Computed values

According to PBEsol, Mo2PtCu (space group Pmm2) has a lowest optical phonon at the zone centre (negative if imaginary) of 91.40 cm⁻¹, an electron-phonon coupling constant λ of 0.380 and an electrons' mean free path at 300 K of 6.379 nm. According to PBEsol, SnC (space group P42/mnm) (+0.5% uniaxial strain along [001]) has a lowest optical phonon at the zone centre (negative if imaginary) of 45.76 cm⁻¹.